We ran r2SCAN meta-GGA on osmium (P6₃/mmc, No. 194) (ISPIN = 1) and found that its D_calc is 22.54 g/cm3, its cohesive energy is 8.12 eV per atom and its density of states at the Fermi energy is 0.58 per eV per atom. In the lab, Os (P63/mmc) shows a cohesive energy of 188 kcal/mol, or 8.15 eV per atom (enthalpy of formation of gaseous atoms at 298 K). In the lab, Os (hcp, P63/mmc) shows a density of 22.7 g/cm³ (293 K).
When K2Ac2Bi2O (I4/mmm) is calculated with r2SCAN+rVV10, the D_calc is 6.33 g/cm3, the energy relative to the most stable decomposition products is 106 meV atom⁻¹ and the cohesive energy is 3.95 eV per atom.
We ran r2SCAN+rVV10 on Hf₂As₂S₇ (Pm, No. 6) and found that its D_calc is 4.38 g/cm3 and its cohesive energy is 4.72 eV per atom.
When TbSeS (P2₁/c, No. 14) is calculated with r2SCAN meta-GGA, the D_calc is 6.89 g/cm3, the energy relative to the most stable decomposition products is 35 meV atom⁻¹ and the density of states at the Fermi energy is 0.07 per eV per atom.
When copper is calculated with DFT (PBE), the D_calc is 8.83 g/cm3, the cohesive energy is 3.52 eV per atom and the density of states at the Fermi energy is 0.31 per eV per atom. Experiment gives Cu (Fm-3m) a density of 8.94 g/cm³ (fcc) and a cohesive energy of 81 kcal/mol (fcc).
When Na2(NO2)(NO3) (C2) is calculated with r2SCAN meta-GGA, the D_calc is 2.28 g/cm3, the energy relative to the most stable decomposition products is 39 meV atom⁻¹ and the cohesive energy is 3.83 eV per atom.
We ran r2SCAN+rVV10 on InTiSeBr5 (Pc) and found that its D_calc is 4.59 g/cm3, its energy relative to the most stable decomposition products is 27 meV atom⁻¹ and its cohesive energy is 3.35 eV per atom.
When niobium oxide dibromide (C2, No. 5) is calculated with r2SCAN+rVV10, the D_calc is 4.89 g/cm3, the energy relative to the most stable decomposition products is -40 meV atom⁻¹ and the cohesive energy is 4.92 eV per atom.
When Pt₂Mg₂U (I4/mmm, No. 139) is calculated with r2SCAN meta-GGA, the D_calc is 11.87 g/cm3, the energy relative to the most stable decomposition products is 78 meV atom⁻¹, the cohesive energy is 4.75 eV per atom and the density of states at the Fermi energy is 0.59 per eV per atom.
When Rh₂BaB₂ (I4/mmm, No. 139) is calculated with r2SCAN+rVV10, the D_calc is 7.02 g/cm3, the energy relative to the most stable decomposition products is -43 meV atom⁻¹, the cohesive energy is 5.86 eV per atom and the density of states at the Fermi energy is 0.22 per eV per atom.
When WSnSrO₅ (Pnma, No. 62) is calculated with r2SCAN meta-GGA, the D_calc is 6.91 g/cm3 and the cohesive energy is 5.77 eV per atom.
When tin(II) carbonate (R3̄c, No. 167) is calculated with r2SCAN meta-GGA, the D_calc is 4.20 g/cm3, the energy relative to the most stable decomposition products is 230 meV atom⁻¹ and the cohesive energy is 5.18 eV per atom.
We ran r2SCAN meta-GGA on Tl-1201 (TlSr2CuO5) (P4/mmm) and found that its D_calc is 7.11 g/cm3, its cohesive energy is 4.44 eV per atom and its density of states at the Fermi energy is 0.32 per eV per atom.
When Pt2CuGa (P4/mmm) is calculated with r2SCAN meta-GGA, the D_calc is 15.56 g/cm3, the cohesive energy is 5.04 eV per atom and the density of states at the Fermi energy is 0.19 per eV per atom.
When gallium oxide (P3̄m1, No. 164) is calculated with r2SCAN+rVV10, the D_calc is 6.05 g/cm3, the energy relative to the most stable decomposition products is 178 meV atom⁻¹ and the cohesive energy is 4.89 eV per atom. Measurements on Ga2O3 (C2/m) find a cohesive energy of 4.94 eV per atom (heats of formation). Measurements on Ga2O3 (hexagonal) find a density of 6440 kg/m³.
When WSeBr (P-1) is calculated with r2SCAN+rVV10, the D_calc is 8.40 g/cm3, the energy relative to the most stable decomposition products is 96 meV atom⁻¹ and the cohesive energy is 4.68 eV per atom.